Calculated properties

HSE06 on r2SCAN+rVV10 geometries run on wz-GaN:Sr,Ti with 25% Sr and 25% Ti as percentages of all cation sites, zero pressure, one Ga24Sr12Ti12N48 SQS (remark: this method missed its lab check) finished: calculated band gap (counting any defect levels) = 2.5 eV
RPBE on r2SCAN geometries run on V2N (space group P-31m), Sb on N's site, the lowest of the inequivalent sites, rich limits set by the pure elements or spontaneous vacancies, ignoring other compounds (remark: not checked against measurements) finished: solution energy (V-rich, Sb from bulk Sb) = 5.62 eV, solution energy (N-rich, Sb from bulk Sb) = 8.17 eV
LC-ωPBE-D3(BJ)/SMD//B3LYP-D4 run on aqueous Ge–Si hydrolysis (cluster: Ge(OH)3-SiH3, model for: SiGe, reagent: H2O, assisting species: H3PO4), with 3 extra explicit water molecules and 1 M etchant, via an associative route other than the lowest route identified (remark: this method missed its lab check; ωB97M-V's barriers for Ge and SiGe are far above those from measured etch rates) finished: Gibbs energy barrier at 25 °C (largest rise from the reactants or any minimum reached first) = 186.4 kJ/mol
HISS run on low quartz (SiO2), silver substitutional on silicon, net magnetization 0 μB (q = -1), 1 μB (q = -2) (remark: a lower electronic state was found; one vibration describes it poorly; such barriers missed their lab check, and real ones can be far lower) finished: Marcus capture barrier (hole capture at charge -2) = 2.00 eV
PBE0-D3(BJ) on a saddle from the learned potential OrbMol-v2 run on gas-phase reaction Mo(N(CH3)2)4 + cyclo[NHSiH2NHSiH2] → Mo(NHSiH2NHSiH2N(CH3)2)(N(CH3)2)3, second reactant: a molecular model of a silazane ring of two Si; surface modeled: silicon nitride (remark: not checked against measurements; DFT didn't confirm this saddle; a structure keeps a stray imaginary mode) finished: transition-state electronic energy relative to the separated reactants (singlet path, step 2 of 2) = -49.2 kJ/mol
transition-state theory with Eckart tunneling on ωB97M-V//ωB97X-D3(BJ) run on the gas-phase ligand exchange CrO2Cl2 + AlH(CH3)2 → CrH(O)2Cl + Al(CH3)2Cl (remark: not checked against measurements; one step's saddle wasn't found in DFT; overstated, as the saddle lies below the reactants) finished: log10 of the rate constant in cm³ molecule⁻¹ s⁻¹ (100 °C, high-pressure limit) = -12.9, log10 of the rate constant in cm³ molecule⁻¹ s⁻¹ (200 °C, high-pressure limit) = -13.3, log10 of the rate constant in cm³ molecule⁻¹ s⁻¹ (300 °C, high-pressure limit) = -13.5, log10 of the rate constant in cm³ molecule⁻¹ s⁻¹ (400 °C, high-pressure limit) = -13.7
r²SCAN run on a-InGaO (In:Ga = 1:5), In atom (bonded to 5 O; 2.61 Å from the defect) at an O vacancy holding two H (charge +2; as one H on metal and a hydroxyl; the missing O was bonded to 3 Ga; nearest metals Ga at 1.9 Å, Ga at 1.9 Å, Ga at 3.1 Å, Ga at 3.8 Å and Ga at 3.9 Å) (remark: not checked against measurements; a learned potential made the glass; without the cell's charged background, about 0.2 eV higher per unit of positive charge; with the core hole its sign may differ) finished: initial-state In 1s binding-energy shift (relative to its element's mean in the defect-free film) = 0.71 eV, initial-state In 1s binding-energy shift (relative to the same atom without the defect) = 0.24 eV
r2SCAN+rVV10 run on amorphous Si2N2O with 1.7 NH2, 3.4 OH and 3.4 NH per nm², etch step (*N)(*O)2Si(NH2) + HCl(g) → (*N)(*O)2SiCl + NH3(g) (HCl replacing NH2), at the Si that starts bonded to O at 1.63, O at 1.64, N at 1.71 and N at 1.72 Å, whose 1.71 Å bond breaks, 1.18 nm² cell (remark: one patch of a glass that a learned potential made; one site of one small amorphous model; the saddle covers only a later part of the step; the surface is metastable, as it has a lower form) finished: zero-point correction to the transition-state energy (relative to the separated reactants) = 0.19 eV